reaction Ir(EtCp)* + O* → Ir(cyclo[C(CH2CH2)CHCHCHCH])* + OH* on Ir(100)
functional: harmonic transition-state theory on rev-vdW-DF2
remark: this method missed its lab check on barriers; an adsorbate's ring lies on the surface, and has nearly left its metal
300 °C reverse rate constant per site at unit coverages, log10(k/s⁻¹): -0.2

the reaction HCOOH* → COOH* + H* on Mo(110) precovered with 5.3 I per nm², 1.12 nm² cell
functional: harmonic transition-state theory on RPBE//rev-vdW-DF2
remark: the barrier may be too high, as the path starts above the reactants' lowest state; the layer rearranges into a higher form than its reference, and a lower one may exist
300 °C reverse rate constant per site at unit coverages, log10(k/s⁻¹): 4.9

surface reaction Al(CH₃CH(CH₂)CH₃)(C5H4C2H5)(ad) → Al(C5H4C2H5)(ad) + CH₃CH(CH₂)CH₃(ad) on Al/Ru-terminated RuAl (110)
functional: harmonic transition-state theory on optB88-vdW//rev-vdW-DF2
remark: the same calculation in rev-vdW-DF2 missed its lab check on barriers
300 °C reverse rate constant per site at unit coverages, log10(k/s⁻¹): 6.8

reaction Al(dmap)I2* → Al(dmap)I* + I* on Al/Ni-terminated NiAl(110), dmap: 1-dimethylamino-2-propoxide
functional: harmonic transition-state theory on optB88-vdW//rev-vdW-DF2
remark: the same calculation in rev-vdW-DF2 missed its lab check on barriers; the barrier may be too low, as DFT didn't follow the whole path
300 °C reverse rate constant per site at unit coverages, log10(k/s⁻¹): 6.7

reaction Ti(CH₃)Cl₃* + SiH₃* → Ti(CH₃)Cl₂* + SiH₃Cl* on the Si/Ti-terminated Ti₅Si₃(0001) surface
functional: harmonic transition-state theory on optB88-vdW//rev-vdW-DF2
remark: the same calculation in rev-vdW-DF2 missed its lab check on barriers; the program warned about an electronic state; no saddle was found on the path
300 °C reverse rate constant per site at unit coverages, log10(k/s⁻¹): 1.1

the reaction HCN* → CH* + N* on Si-terminated tetragonal WSi2(112) precovered with 14.5 Si per nm², 1.24 nm² cell
functional: harmonic transition-state theory on rev-vdW-DF2
remark: this method missed its lab check on clean surfaces' barriers; the surface itself rearranges; the search may have missed a lower arrangement of the layer
300 °C reverse rate constant per site at unit coverages, log10(k/s⁻¹): -5.9
log10 of the fraction of gas-phase collisions with the surface that lead to reaction at 300 °C: 0.0

reaction Ni(dmap)2* → Ni(CH3N(CH3)CH2C(CH3)O)(dmap)* + H* on Al-terminated Ni2Al3(10-11), dmap: 1-dimethylamino-2-propoxide
functional: harmonic transition-state theory on rev-vdW-DF2
remark: this method missed its lab check on barriers; a bond is so stretched that an adsorbate may be little more than its pieces
300 °C reverse rate constant per site at unit coverages, log10(k/s⁻¹): 2.9

splitting of SiH₃SiH₂SiH₂* into SiH₃SiH₂* and SiH₂* on the (010) face of NiSi terminated by nickel and silicon (b the shortest axis, c the longest)
functional: harmonic transition-state theory on rev-vdW-DF2
remark: this method missed its lab check on barriers; the barrier may be far too high, as the path may not begin at the reactant's lowest pose
300 °C reverse rate constant per site at unit coverages, log10(k/s⁻¹): 1.6

dissociation of SiH₂Cl₂* into SiHCl₂* and H* on the Si-terminated NbSi₂(10-12) surface precovered with 13.7 Si atoms/nm², lateral cell area: 1.53 nm²
functional: harmonic transition-state theory on rev-vdW-DF2
remark: this method missed its lab check on clean surfaces' barriers; the surface itself rearranges; the layer has a lower arrangement that the search missed
300 °C reverse rate constant per site at unit coverages, log10(k/s⁻¹): 0.2

the reaction Si3H8* → SiH3SiH2* + SiH3* on Si-terminated C54-TiSi2(111) precovered with 3.7 N(CH3)2 per nm², 1.36 nm² cell
functional: harmonic transition-state theory on r2SCAN+rVV10//rev-vdW-DF2
remark: the same calculation in rev-vdW-DF2 missed its lab check on clean surfaces' barriers; the layer rearranges into a higher form than its reference, and a lower one may exist; a lower path, on which other bonds change too, may exist
300 °C reverse rate constant per site at unit coverages, log10(k/s⁻¹): -0.9

N(CH₃)₂ detachment step on Al–Co-terminated CoAl(110) (AlCp(N(CH₃)₂)2* → AlCp(N(CH₃)₂)* + N(CH₃)₂*)
functional: harmonic transition-state theory on rev-vdW-DF2
remark: this method missed its lab check on barriers; an adsorbate's ring lies on the surface, and has nearly left its metal
300 °C reverse rate constant per site at unit coverages, log10(k/s⁻¹): 6.4

the reaction Rh(hfac)(CO)2* + O* → Rh(CO)2* + CF3C(O)2CHC(CF3)O* on Rh(111), hfac: hexafluoroacetylacetonate
functional: harmonic transition-state theory on r2SCAN+rVV10//rev-vdW-DF2
remark: the same calculation in rev-vdW-DF2 missed its lab check on barriers; a ligand is bound by another atom than usual; the saddle is only one stage's, and another may be higher; DFT didn't follow the whole path; the slab's lower magnetic state isn't used
300 °C reverse rate constant per site at unit coverages, log10(k/s⁻¹): 9.6